With DFT (r2SCAN), we obtain for Li2Ba2Mg2Al2GeSiN8 (P-4) a r2SCAN electronic dielectric constant of 4.93.

With HSEsol, we obtain for monoclinic Zn2MgTe3 (Cc) a calculated direct band gap of 2.51 eV, a calculated band gap including spin-orbit coupling of 2.21 eV, a density ρ of 5.03 g/cm^3 and a ΔE vs. competing phases of 12 meV atom⁻¹.

With DFT (r2SCAN), we obtain for orthorhombic RhCaO3 (Pbam) (remark: the magnetic order is undecided) a maximum local magnetic moment of 0.58 μ_B, a magnetization of 0.21 T, an abs(P(EF)) of 99 % and a FM stabilisation energy against the most favourable competing order of 4 meV per magnetic atom.

Calculations on trigonal RhZnTe (P-3m1) with r²SCAN+D4 yield a G-modulus of 35 GPa and a Young's modulus E of 92 GPa.

With DFT (r2SCAN), we obtain for Hf3S4 (P63/mmc) a calculated energy band gap of 0.00 eV.

Calculations on tetragonal InAuCuTi (I-4m2) with hybrid DFT (HSE06) yield a calculated energy band gap of 0.00 eV.

Calculations on brannerite-type zinc metavanadate with r²SCAN+U yield a magnetic moment per atom of 0.00 Bohr magnetons per atom.

With DFT-PBEsol, we obtain for Pt2ZnAl2Si (I-42d) a bulk modulus B of 146 GPa.

With DFT (r2SCAN), we obtain for LaPdGe (I41md) (element: Pd) a specific surface energy of the easiest face in its most favourable termination of 1.04 J m-2 and a plan-view Pd share of the lowest-surface-energy plane of 24 %.

With DFT (r2SCAN), we obtain for orthorhombic Al2W5B4 (Immm) an E_form of -0.30 eV atom⁻¹.

Calculations on tetragonal Zr3Te(1 1 0) (I-4) with DFT (r2SCAN) yield a surface energy of 1.31 J m-2.

Calculations on the (10-1) surface of V7Mn6Fe2 (P2/m) with DFT (r2SCAN) yield a work function Φ of 4.20 eV.

Calculations on monoclinic TiHf17O19N11 (Cm) with DFT (r2SCAN) (remark: the magnetic order is undecided) yield a magnetic moment per atom of 0.02 Bohr magnetons per atom.

With DFT (r2SCAN), we obtain for monoclinic Nb6Ta3CuBa6Rb2O30 (P2/m) a G-modulus of 48 GPa and a Young's modulus E of 121 GPa.

With DFT (r2SCAN), we obtain for Co2NiIr (Cmcm) a bulk modulus B of 250 GPa.

Calculations on the (100) surface of Ca3Ag8PtV16O48 (P4) with DFT (r2SCAN) yield a surface energy of 0.71 J m-2.